formula  space group  case  functional  remark  result
HfCr2CaO6  R3  neutral Ca-site vacancy, 40 atoms per supercell  HSE06 hybrid DFT  -  calculated max. energy gap near EF 2.704 eV; calculated highest occupied to lowest unoccupied eigenvalue gap 0.238 eV; total spin magnetic moment of the cell 2 μ_B; largest on-site spin moment 2.603 μ_B
CuAgF6(11-20)  R-3  13.1 Å thick  HSE06 hybrid DFT  -  largest on-site spin moment 1.250 μ_B
CuCsAs  P-1  -  DFT (PBEsol)  -  DOS near EF (about ±0.4 eV) 0.616 states/eV per atom
SnAgSc  P63mc  In at the Sn position, 1 of 12 replaced  DFT (PBEsol)  doubtful  energy of substitution 0.55 eV
CuPN2  I-42d  -  HSE06 hybrid DFT  -  calculated max. energy gap near EF 3.289 eV; calculated highest occupied to lowest unoccupied eigenvalue gap 3.289 eV
In3N2P  R3  -  CAM-B3LYP  -  calculated max. energy gap near EF 2.823 eV; calculated highest occupied to lowest unoccupied eigenvalue gap 2.823 eV
CdClI  P21/m  -  r2SCAN+D3(BJ)  -  E_f -1.17 eV/atom
Au2PtLa8  -  thin (110)-oriented layer, ~10 Å thick, indexed on the ordered crystal's axes, outermost La replaced by Y  DFT (PBEsol)  -  workfunction 3.00 eV
Cs4Au2AsBi  Amm2  neutral interstitial Li atom, 32 atoms per supercell  r2SCAN meta-GGA  -  calculated max. energy gap near EF 0.873 eV; calculated highest occupied to lowest unoccupied eigenvalue gap 0.000 eV
Al2NiPd3Zr2  P3m1  -  SOGGA  doubtful: it includes the strain energy of another functional's geometry  E_f -0.76 eV/atom
Hf2Se3Te  Pm  neutral Te vacancy, 24-atom cell  HSE06+D3(BJ)  -  calculated max. energy gap near EF 1.282 eV; calculated highest occupied to lowest unoccupied eigenvalue gap 0.000 eV
TaIrZn2  F-43m  (110) surface, 8.7 Å film  HISS  -  calculated band gap 0.00 eV
Ir2Cu2SO5  Cm  -  DFT-LDA  doubtful: it includes the strain energy of another functional's geometry  E_f -0.79 eV/atom
Ag5Pd6Mg  C2/m  neutral Ag-site vacancy (site 1 of 3), supercell size: 36 atoms, reference: pure elements  r2SCAN+D3(BJ)  -  E_f 1.64 eV
MoTaSe4  Cm  2D sheet, 1 layer thick  HSE12s+SOC  -  calculated Eg (direct) 0.380 eV
Sn3TaS8  P2/m  neutral S-site vacancy (site 2 of 4), 24 atoms per supercell  rVV10  -  DOS near EF (about ±0.4 eV) 0.233 states/eV per atom